Q: What does GGA-PBEsol give for Tl5LaTe4 (C2/m, #12)?
A: The transverse sound velocity v_t of the polycrystalline aggregate is 0.915 km/s and the Θ_D (elastic) is 93.47 K.

Task: estimate the r²SCAN result for Al4NiPtRu2 (P4mm, #99).
Answer: density of states within about 0.2 eV of the Fermi energy 0.366 states/eV per atom

Task: estimate the BEEF-vdW result for VSn3Se8 (P-3m1).
Answer: ΔE_f -0.36 eV per atom

Q: What does HSE06 give for Cu_Sn in SnTi2 (P63/mmc, #194) (1 in 12)?
A: The density of states within about 0.4 eV of the Fermi energy is 0.519 states/eV per atom.

Task: estimate the GGA-PBEsol result for v_S (q = 0) (4-fold site) in V4PS8 (F-43m, #216) (26-atom cell).
Answer: average outward relaxation of the first-neighbor shell around the defect 0.010 Å and max. displacement of host atoms 0.179 Å

Q: What does LDA give for a neutral Al-on-As antisite (site 1 of 4) in InAl5P2As4 (P1) (24-atom cell) (remark: doubtful: the moment doesn't fit the electron count, so bands are partly filled on this k-mesh)?
A: The total magnetic moment per cell is 0.683 Bohr magnetons and the maximum spin magnetic moment on a single atom is 0.055 Bohr magnetons.

Task: estimate the r²SCAN result for VNb2In4PO16 (Imm2, #44).
Answer: effective mass of electrons 1.21 m_0

Q: What does HSE06 give for the (10-10) surface plane of RuNb2 (P-3m1, #164) (3.9 Å film)?
A: The calculated VBM–CBM gap is 0.00 eV.